Calculated properties

Within rev-vdW-DF2//r²SCAN+rVV10, the etch step *Hf + *OH + HF(g) + HF(g) → *Hf-F + HF(g) + H2O(g) (HF turning OH into H2O, with a second HF as the proton's relay) on hydroxylated monoclinic HfO2(-111), with 2.3 terminal OH, 2.3 bridging OH and 2.3 H2O per nm² (1.31 nm² cell) (remark: not checked against measurements; a better way to the gas may need less; the product is barely a minimum) is found to have a desorption energy of both gaseous products of 1.93 eV.